| formula | symmetry | system | functional | result |
|---|---|---|---|---|
| ZrVSi2 | Pmmm | - | PBEsol | average DOS within approximately ±0.2 eV of the Fermi level 0.734 states/eV per atom; mean Fermi velocity ⟨v$_{F}$⟩ 3.793 10⁵ m/s |
| NbTa$_{2}$MoC$_{4}$ | Cmm2 | - | PBE | average DOS within approximately ±0.2 eV of the Fermi level 0.710 states/eV per atom |
| CaFe$_{2}$HfO$_{6}$ | R32 | at 1.5 GPa | PBEsol | average DOS within approximately ±0.2 eV of the Fermi level 0.498 states/eV per atom; near-E$_{F}$ spin polarization -63.12 %; maximum spin magnetic moment on a single atom 2.488 μB |
| HfZrTiN$_{3}$ | Imm2 | +1.5% biaxial strain in the (001) plane | TPSS | average DOS within approximately ±0.2 eV of the Fermi level 0.385 states/eV per atom |